Calculated properties

Q: What does transition-state theory on RPBE//r²SCAN+rVV10 give for the etch step (*Ge)GeF3 + HF(g) → *GeH + GeF4(g) (HF breaking the last Ge-Ge back bond; once the site has reacted with 2 F2) on F-terminated Ge(110) (one F per surface Ge atom) (1.36 nm² surface cell) (remark: r2SCAN+rVV10 missed its lab check on barriers)?
A: The log10 of the rate of crossing the barrier in s⁻¹ (from the gas at 1 Torr, per free site, 25 °C) is -34.3, the log10 of the rate of crossing the barrier in s⁻¹ (from the gas at 1 Torr, per free site, 250 °C) is -18.4 and the log10 of the rate of crossing the barrier in s⁻¹ (from the gas at 1 Torr, per free site, 600 °C) is -9.8.

Task: estimate the HSE06 ΔSCF on r²SCAN+rVV10 geometries result for a surface Hf atom (bonded to 6 O, and to O of the adsorbate; 1.1 Å below the adsorbate-free surface's top heavy atom) beside intact adsorbed hexafluoroacetylacetone (enol) on bare, unpassivated (001) surface of the monoclinic polymorph of HfO2 (coverage 0.95 × 10¹⁴ cm⁻²) (remark: its lab check passed, but had no case like this; the surface is metastable, as it has a lower form; at best metastable, as a reacted form is lower; a bond of the surface opens; less sure for a transition metal in a compound).
Answer: core-level Hf 4f7/2 binding-energy shift (relative to the substrate's own line) 0.16 eV

Q: What does harmonic transition-state theory on RPBE//rev-vdW-DF2 give for the reaction Ti(N(CH3)2)2Cl2* + Si* → Ti(N(CH3)2)2Cl* + SiCl* on Si-terminated C49-TiSi2(021) (axes a < c < b)?
A: The log10 of the forward rate constant in s⁻¹ (200 °C, per site at unit coverages) is 6.1, the log10 of the forward rate constant in s⁻¹ (300 °C, per site at unit coverages) is 7.2, the log10 of the forward rate constant in s⁻¹ (400 °C, per site at unit coverages) is 7.9 and the log10 of the backward rate constant in s⁻¹ (300 °C, per site at unit coverages) is 3.8.

Task: estimate the PBEsol on r²SCAN geometries result for vacancy-mediated Hf diffusion in ZrB2 (P6/mmm) (substituting for Zr, as a complex with a vacant Zr site) (remark: not checked against measurements; may not be converged with the cell's size).
Answer: solute-vacancy binding energy (positive if they attract) 0.03 eV

Q: What does harmonic transition-state theory on optB88-vdW//rev-vdW-DF2 give for HfF2(ads) → HfF(ads) + F(ads) on HfSi(210) (Si termination, b < c < a setting) (remark: the same calculation in rev-vdW-DF2 missed its lab check on barriers; the barrier may be too low, as DFT didn't follow the whole path)?
A: The log10 of the forward rate constant in s⁻¹ (200 °C) is -3.6, the log10 of the forward rate constant in s⁻¹ (300 °C) is -0.5, the log10 of the forward rate constant in s⁻¹ (400 °C) is 1.6 and the log10 of the backward rate constant in s⁻¹ (300 °C, per site at unit coverages) is 6.5.

Task: estimate the PBEsol result for the band of the Si-H stretch of SiH bonded to Ge and two Si (one mode per cell) at the reacting site after the step GeH4(g) → GeH3* + H* (at two bonded surface atoms (bare Ge and bare Ge)) on otherwise H-passivated (110) surface of Si (cell area 1.3 nm²) (remark: not checked against measurements; the product may have lower forms; rough, from few k-points).
Answer: infrared intensity (per cell, summed over both in-plane directions) 64 km/mol

Q: What does r²SCAN molecular dynamics give for the recoil ejection of Ga from the surface of rearranged form of amorphous InGaZnO4 with OH (kick along the outward normal to the Ga atom, which has 4 Ga-O bonds to the surface and lies 1.74 Å below the highest atom, 1.16 nm² cell at 0 K) (remark: not checked against measurements; a learned potential made the glass; from the kinematics of one elastic head-on hit from behind, so not a sputtering threshold)?
A: The minimum He ion energy to give the threshold recoil is 77.9 eV, the minimum Ne ion energy to give the threshold recoil is 23.0 eV, the minimum Ar ion energy to give the threshold recoil is 17.3 eV, the minimum Kr ion energy to give the threshold recoil is 16.1 eV, the minimum Xe ion energy to give the threshold recoil is 17.7 eV and the minimum electron energy to give the threshold recoil is 373 keV.

Q: What does PBEsol on rescaled r²SCAN geometries give for brittle cleavage along a (111) sheet of In solutes occupying Cu lattice sites in Cu (Fm-3m) (1 In per 2 primitive in-plane unit cells (planar density 9.04 × 10¹⁴ cm⁻²), electrically neutral cell, fracture plane between layers initially 2.06 Å apart) (remark: not checked against measurements)?
A: The relaxed work of separation (both faces together) is 1.591 J/m².

Task: estimate the PBEsol ΔSCF on r²SCAN+rVV10 geometries result for an F atom (in HF, which has no bond to the surface; bonded to H; accepting an H bond from O, donating an H bond to O) of reacted atomic F (turned into HF (with H from the slab, with no bond to the surface)) on hydroxylated α-Al2O3(0001) surface with 15.3 bridging OH groups per nm² (coverage 0.73 × 10¹⁴ cm⁻²) (remark: not checked against measurements; other products may be lower).
Answer: core-level F 1s binding-energy shift (relative to F bonded to H in gaseous HF) -4.96 eV

Task: estimate the r²SCAN+rVV10 result for the reaction Al-O + H2O → Al-OH + H-O of one molecule with one Al-O bond in glassy LaAlO3 (one scissile bond (1.71 Å, chosen for a low TS), attacked Al center bound to 4 O, leaving-group O to 1 Al and 2 La at 128° and 130° to the scissile bond) (remark: this method missed its lab check on reaction energies; a learned potential made the glass; other bonds change too; the search is unsure in glasses with a metal; the attacked bond doesn't fully break; includes a lasting rearrangement of the glass).
Answer: free energy of reaction (each gas at 1 bar, 25 °C) -0.22 eV, free energy of reaction (each gas at 1 bar, 400 °C) 0.44 eV and free energy of reaction (each gas at 1 bar, 900 °C) 1.30 eV

Q: What does r2SCAN give for B diffusion along the Σ13 (31-40)[0001] symmetric tilt grain boundary in hcp Ru (remark: this method missed its lab check)?
A: The segregation energy from its most stable site in bulk Ru (negative if bound) is -1.81 eV.

Task: estimate the r²SCAN+rVV10//rev-vdW-DF2 result for the bond-breaking step CH2OH* → CH2* + OH* on the Mo/Si-terminated (110) slab of tetragonal MoSi2 (remark: the same calculation in rev-vdW-DF2 missed its lab check).
Answer: activation barrier from the adsorbed reactant 0.48 eV

Task: estimate the r²SCAN+rVV10 result for a short-circuited TaN(111)/Hf0.5Zr0.5O2(001)/TaN(111) capacitor with a polar Pca2_1 film and Ta-terminated electrodes (8 cation planes thick, ordered alloy, rock-salt TaN strained to fit the film, abrupt single-domain model, polarization counted from cubic fluorite, with 1/2 N added for each outermost cation at its top interface, polarized toward the top interface, at the interface that the polarization points toward) (remark: not checked against measurements; an electrode reconstructed; the film became distorted at an interface; the film reconstructed here).
Answer: greatest height of the film's O beyond its outermost cations 1.61 Å

Task: estimate the r²SCAN+rVV10 result for the band of the Hf-Cl stretch of Cl bonded to Hf (mixed with the motion of the slab's own bonds; 3 modes per cell) at the reacting site after the step Al-O-H* + HfCl4 → Al-O-HfCl3* + HCl (earlier: AlMe3 monomer binds at O-H and loses Me as CH4, then H2O replaces the grafted group's Me with OH, releasing CH4 (twice)) on (101) surface of α-cristobalite SiO2 with 4.9 Q³ silanols/nm² (cell area 1.6 nm²) (remark: the product may have lower forms).
Answer: mean length of the stretching bonds 2.343 Å and Cartesian force constant between the bond's two atoms (along the bond) 13.3 eV/Å²

Task: estimate the r2SCAN result for an O atom (bonded to 3 Ga; 2.97 Å from the defect) at interstitial H (charge +1; as a hydroxyl; nearest metals Ga at 2.4 Å, Zn at 2.4 Å, Ga at 2.6 Å, Ga at 3.1 Å and Ga at 3.3 Å) in a-Ga-Zn-O (cation ratio Ga:Zn = 2:1) (remark: not checked against measurements; a learned potential made the glass; without the cell's charged background, about 0.2 eV higher per unit of positive charge; with the core hole its sign may differ).
Answer: initial-state O 1s binding-energy shift (relative to its element's mean in the defect-free film) 0.74 eV and initial-state O 1s binding-energy shift (relative to the same atom without the defect) 0.28 eV

Task: estimate the LC-ωPBE-D3(BJ)/SMD//B3LYP-D4 result for the aqueous InCl2(H2O)-SbH2 + HBr reaction (In–Sb cleavage, InSb cluster model) (route starting with metal binding of the new group, in 1 M pre-associated etchant with 3 extra explicit solvent waters) (remark: this method missed its lab check; includes the metal's uptake of water; the metal may hold too few waters).
Answer: Gibbs energy of the third transition state relative to the separated reactants (In-Sb breaks, 25 °C) 10.0 kJ/mol

Task: estimate the rev-vdW-DF2 result for an ordered monolayer of the phosphonic acid C11H23O3P (R-PO(OH)2 → RPO3H* + H*, R = undec-10-enyl, H* on a surface anion) on bare rutile TiO2(110) (remark: not checked against measurements; sensitive to the slab's thickness; a small difference, which magnifies errors; at one density or more, protons moved, so the layer isn't quite the equation's product).
Answer: reaction energy per added molecule (on going from 2.61 to 3.49 per nm², negative if favourable) -2.4 eV

Task: estimate the rev-vdW-DF2 result for the H2O + I → HI + OH reaction with all species adsorbed on Pt(111) (remark: not checked against measurements).
Answer: reaction energy (each species adsorbed separately) 2.19 eV

Task: estimate the BEEF-vdW on rev-vdW-DF2 geometries result for an ordered monolayer of the amine C10H6F17N (R-NH2 → RNH2*, R = 1H,1H,2H,2H-perfluorodecyl) on unmodified GaN (10-10) surface (3.04 molecules per square nanometre, with 1 in the computational cell) (remark: this kind of calculation missed its lab check; such changes were mostly too negative; protons moved, so the layer isn't quite the equation's product).
Answer: change in work function on coating (the step in the vacuum level, with no band bending) 0.26 eV

Task: estimate the r²SCAN+rVV10 result for zinc blende GaN co-doped with 12.5% Zn and 12.5% Ge on the cation sites (0 GPa, Ga36Zn6Ge6N48 quasirandom supercell, single configuration).
Answer: effective coordination number of Ga 4.0, mean bond length of Ga 1.941 Å, effective coordination number of Ge 3.9, mean bond length of Ge 1.875 Å, effective coordination number of Zn 4.0 and mean bond length of Zn 2.013 Å

Q: What does DD-PBE0 on HSE06 geometries give for Al at a substitutional site paired with a native C interstitial in C (Fd-3m) (charge 0, spin 1/2, about C1 symmetry, nucleus: C with 4 C at 1.50 to 1.56 Å, 2.18 Å from the atom with the most spin)?
A: The isotropic ¹³C hyperfine coupling a is 45.3 MHz, the axial ¹³C hyperfine coupling b (A∥ = a + 2b) is 4.12 MHz and the net spin on the atom (in its Voronoi cell) is 0.035 electrons.

Q: What does r2SCAN give for iron at the coincidence-lattice interface of copper (111) with the titanium-terminated (111) face of TiN (A = 0.66 nm² per solute, coincidence lattice of 4:3 surface meshes, azimuthal rotation 30°, TiN strained by -2.4% and -2.4%) (remark: this method missed its lab check; an idealized interface, with no sites tried inside the TiN; the conductor would break within itself first)?
A: The Rice-Wang change in the work of separation per solute atom (negative if embrittling) (solute on the TiN fracture surface) is 0.56 eV and the change in the work of separation per area (solute on the TiN fracture surface) is 0.14 J/m².

Q: What does LAK ΔSCF on r²SCAN geometries give for an O atom (neighbours Ga at 1.81 Å (which has 4 O), Zn at 2.01 Å (3 O), In at 2.43 Å (6 O), In at 2.51 Å (6 O); 3.15 Å from the defect) at an O vacancy (charge 0; the missing O was bonded to 3 In and 1 Zn; nearest metals In at 1.7 Å, Zn at 1.8 Å, In at 2.1 Å, In at 2.6 Å and Zn at 3.5 Å) in a-InGaZnO (In:Ga:Zn = 2:1:2) (remark: not checked against measurements; a learned potential made the glass)?
A: The core-level O 1s binding-energy shift (relative to its element's mean in the defect-free film) is 0.21 eV.

Task: estimate the r2SCAN result for the 13 non-hydroxyl O atoms (those within 4 Å of the defect) at interstitial H (charge +1; as a hydroxyl; nearest metals Zn at 2.5 Å, Ga at 2.5 Å, Zn at 2.6 Å, Zn at 2.9 Å and Zn at 3.1 Å) in a-Ga-Zn-O (cation ratio Ga:Zn = 1:2) (remark: not checked against measurements; a learned potential made the glass; without the cell's charged background, about 0.2 eV higher per unit of positive charge).
Answer: mean initial-state O 1s binding-energy shift (relative to the same atoms without the defect) 0.16 eV